- Sc2Rh5B2Ge (P4/mbm): MS0 D(E) averaged from about 0.4 eV below to about 0.4 eV above E_F 0.238 states/eV per atom
- Ni2MnGa (I4/mmm), (1 0 0) surface, t_film = 3.7 Å: DFT-PBEsol D(E) averaged from about 0.2 eV below to about 0.2 eV above E_F 0.592 states/eV per atom, near-E_F spin polarization -8.14 %, maximum local spin moment 3.731 μ_B
- ordered Hf2Ge0.5Si0.5 (P4/mcc), (1 0 1) surface, t_film = 4.1 Å: DFT-HSE06 (remark: doubtful: it includes the strain energy of another functional's geometry) surface energy γ 2.22 J/m²
- Ti2ZnAl3 (Cmmm), (1 0 0) surface, t_film = 7.7 Å: DFT-r2SCAN surface energy γ 1.95 J/m²
- calcium diselenite (C2/c), (0 0 1) surface, t_film = 13.4 Å: DFT-PBEsol E_vac − E_VBM 6.60 eV
- Sr2YSbO6 (R-3): rVV10 calculated electronic band gap 3.99 eV
- TiAl3 (I4/mmm): OFR2 D(E) averaged from about 0.4 eV below to about 0.4 eV above E_F 0.377 states/eV per atom
- FePt4Ni4 (I4/mmm): DFT-r2SCAN lattice parameter along the a axis 7.863 angstrom, c-axis lattice parameter 3.780 angstrom